a regular C-C bond with added S near the interface of SiO2 on the polar faces of 4H-SiC (model 4), 1.1 Å into the 4H-SiC from interface 1, the Si face, (0001), of 4H-SiC against SiO2 / r²SCAN (remark: one site in one model; shallow levels aren't counted; the defect moves or rebonds away from this site) / thermodynamically stable charge state over the entire 4H-SiC band gap 0.00 e